First-principles data

crystal & symmetry & case & functional & result & experimental value \\
\hline
YCBr & #12 & - & r2SCAN+D4 & shear modulus μ 14 GPa; Young's modulus of elasticity 37 GPa & - \\
YSiHBrF$_{3}$ & #10 & - & r2SCAN with independent particles and HSE06's gap, at 589 nm & optical birefringence at λ = 589 nm (provided ħω is below the direct bandgap) 0.294; index of refraction at λ = 589 nm (if hν is below the direct bandgap) 1.76 & - \\
trigonal Mg$_{3}$Sb$_{2}$ & - & - & r2SCAN+rVV10 & mass density 4.05 g/cm^3; ΔE vs. competing phases 7 meV/atom; energy of cohesion 2.69 eV/atom & density 4.088 g/cm³ (α) \\
Dy$_{4}$Mg$_{2}$ZrGeO$_{12}$ & #2 & - & DFT-r2SCAN & bulk modulus K 171 GPa & - \\
Mg$_{4}$HfN$_{4}$ & #10 & - & DFT-r2SCAN & net magnetic moment μ 0.00 Bohr magnetons per atom & - \\
Sc$_{3}$CoC$_{4}$ & #71 & - & DFT-PBEsol & bulk modulus K 196 GPa & - \\
Co$_{2}$NiPt(110) surface & #131 & - & DFT-r2SCAN & surface energy γ 2.38 J/m2 & - \\
Rb$_{6}$MgF$_{8}$ & #225 & - & a learned potential, quasi-harmonic to first order, on a structure that the potential relaxed and DFT didn't & MLIP-predicted CLTE at room temperature, averaged over the three axes 25.2 ×10⁻⁶ K⁻¹; average Grüneisen parameter at room temperature from a machine-learning potential 1.37; α$_{V}$ K$_{T}$ (300 K, ML potential) 2.45 MPa/K; axial thermal expansivity along a at room temperature using a machine-learned force field 25.2 ×10⁻⁶ K⁻¹; linear thermal expansion coefficient along the b axis at room temperature from a machine-learned potential 25.2 ×10⁻⁶ K⁻¹; linear thermal expansion coefficient α$_{c}$ at room temperature calculated with a machine learning interatomic potential 25.2 ×10⁻⁶ K⁻¹ & - \\
Mg$_{5}$Te$_{4}$S & #119 & - & DFT-HSE06 & theoretical minimum direct band gap 3.06 eV & - \\
ThIrSb & #189 & - & DFT-r2SCAN & average volume per atom 23.2 Å³ per atom & - \\
Pd$_{2}$Al & #225 & - & DFT-PBEsol & shear modulus μ 44 GPa; Young's modulus of elasticity 121 GPa & - \\
Sr$_{6}$CoAl$_{2}$Ta$_{3}$O$_{18}$ & #71 & - & r2SCAN+rVV10 & mass density 6.97 g/cm^3; ΔE vs. competing phases -1 meV/atom; energy of cohesion 6.61 eV/atom & - \\
Be$_{3}$As$_{2}$ & #206 & temperature: 900, bands: hse06, carriers: holes, doping: 19 & perturbation theory (r2SCAN) & high-frequency dielectric constant used as input to AMSET 9.7 & - \\
RbBa$_{2}$SiO$_{4}$F & #140 & gap: G0W0 & G0W0@r2SCAN & theoretical G0W0 direct quasiparticle gap 7.43 eV & - \\
HfTi$_{3}$N$_{5}$ & #12 & - & DFT-r2SCAN & formation energy per atom -1.81 eV/atom & - \\
Sc3Re2Ge3 & P63/mcm & - & DFT-r2SCAN & net magnetic moment μ 0.00 Bohr magnetons per atom & - \\
MnPdO$_{4}$ & #18 & - & r2SCAN+U & average volume per atom 9.8 Å³ per atom & - \\
LaScNb$_{6}$O$_{12}$ & #162 & gap: own, wavelength: 1550, thickness: 500 & r2SCAN with independent particles and r2SCANh's gap, where absorption reaches 1 per μm & E(α = 1 μm⁻¹) 1.92 eV & - \\
Li$_{6}$Mg$_{2}$ZnSi$_{3}$Te$_{12}$(100) surface & #82 & - & DFT-r2SCAN & surface energy γ 0.37 J/m2 & - \\
sulvanite Cu$_{3}$VS$_{4}$(100) surface & #215 & - & r2SCAN+rVV10 & VBM depth below vacuum 4.57 eV & - \\
Ti$_{2}$Ta$_{2}$O$_{9}$(101) surface & #141 & - & DFT-r2SCAN & surface energy γ 1.04 J/m2 & - \\
LiCuCl$_{4}$ & #14 & - & r2SCAN+U+rVV10 & net magnetic moment μ 0.00 Bohr magnetons per atom & - \\
KVS$_{3}$ & #194 & - & a learned potential, on a structure that the potential relaxed and DFT didn't & MLIP-relaxed volume (no DFT relaxation) 21.51 Å³ per atom; ΔE$_{f}$ with both energy and relaxation from an ML potential instead of DFT -0.934 eV/atom; energy relative to competing phases from a machine-learning potential, on a geometry optimized with the potential but not with DFT 154 meV/atom & - \\
HfZrC$_{2}$ & #166 & - & DFT-r2SCAN & majority-minus-minority spin polarisation of the current 0.00 %; smallest unscreened plasma frequency for any polarisation direction 3.47 eV; largest principal plasma frequency 3.49 eV; resistivity × mean free path (ρλ) 29.8 10⁻¹⁶ Ω m²; best-axis resistivity scaling figure of merit ρ$_{0}$ × λ 29.6 10⁻¹⁶ Ω m²; ρλ along the worst axis 29.9 10⁻¹⁶ Ω m² & - \\